compound & space group & theory & result \\
\hline
BaCaCuO$_3$ & C2/m, no. 12 & r²SCAN+U & shortest Cu–O bond length 1.94 Å; shortest Ca–O bond length 2.39 Å; shortest Ba–O bond length 2.55 Å \\
CsLaCuCl5 & C2/c & r²SCAN+rVV10 & shortest Cu–Cl bond length 2.32 Å; shortest La–Cl bond length 2.76 Å; shortest Cs–Cl bond length 3.30 Å \\
hcp Pt & P6$_3$/mmc, no. 194 & r²SCAN & shortest Pt–Pt distance 2.73 Å \\
FrHS2O6F2 & C2/c & r²SCAN & shortest H–O bond length 1.20 Å; shortest S–O bond length 1.43 Å; shortest S–F bond length 1.59 Å; shortest Fr–O bond length 3.20 Å \\